First-principles data

With PBEsol, we obtain for zinc silicon arsenide (ZnSiAs2) (space group R3m) (-2% isotropic strain within the (11-20) plane) a DOS near E_F (about ±0.2 eV) of 0.140 states/eV per atom, a strain energy per atom of 6.164 meV atom⁻¹ and a mean biaxial stress (tension positive) of -2.298 GPa.
Calculations on Y2Ni2In (space group Immm) with HISS yield a calculated electronic band gap of 0.00 eV.